Computed values

formula  space group  case  method  effective mass of electrons [m_e]
CuAsF4  R-3m  on the lattice of CuSbF4  r²SCAN  1.36